Q: What does DD-r²SCANH with spin-orbit coupling give for xenotime-type lanthanum phosphate?
A: The offset of the lowest direct gap above the band gap computed with DD-r²SCANH is 0.04 eV.

Task: estimate the DD-r²SCANH with spin-orbit coupling result for Li2PtS2 (Immm).
Answer: offset of the lowest direct gap above the band gap computed with DD-r²SCANH 0.43 eV

Task: estimate the DD-r²SCANH with spin-orbit coupling result for Rb3CuC4 (I-4m2).
Answer: offset of the lowest direct gap above the band gap computed with DD-r²SCANH 0.26 eV

Q: What does DD-r²SCANH with spin-orbit coupling give for Rb2GeF6 (rubidium hexafluorogermanate) (P6_3mc)?
A: The offset of the lowest direct gap above the band gap computed with DD-r²SCANH is 0.00 eV.

Q: What does DD-r²SCANH with spin-orbit coupling give for ordered Rb0.5Na0.5Cu3S2 (P-3m1)?
A: The offset of the lowest direct gap above the band gap computed with DD-r²SCANH is 0.00 eV.

Task: estimate the DD-r²SCANH with spin-orbit coupling result for CsRb2BiF6 (P21).
Answer: offset of the lowest direct gap above the band gap computed with DD-r²SCANH 0.00 eV

Task: estimate the DD-r²SCANH with spin-orbit coupling result for Na4LiAu3O4 (Fmm2).
Answer: offset of the lowest direct gap above the band gap computed with DD-r²SCANH 0.35 eV

Q: What does DD-r²SCANH with spin-orbit coupling give for BaAlBO4 (P31c)?
A: The offset of the lowest direct gap above the band gap computed with DD-r²SCANH is 0.00 eV.

Q: What does DD-r²SCANH with spin-orbit coupling give for K2HfCl6 (Fm-3m)?
A: The offset of the lowest direct gap above the band gap computed with DD-r²SCANH is 0.00 eV.

Task: estimate the DD-r²SCANH with spin-orbit coupling result for Hf4Ta2O13 (C2).
Answer: offset of the lowest direct gap above the band gap computed with DD-r²SCANH 0.11 eV

Task: estimate the DD-r²SCANH with spin-orbit coupling result for RbClO4 (rubidium perchlorate) (I4_1/amd).
Answer: offset of the lowest direct gap above the band gap computed with DD-r²SCANH 0.00 eV

Task: estimate the DD-r²SCANH with spin-orbit coupling result for KRhS2 (R-3m).
Answer: offset of the lowest direct gap above the band gap computed with DD-r²SCANH 0.19 eV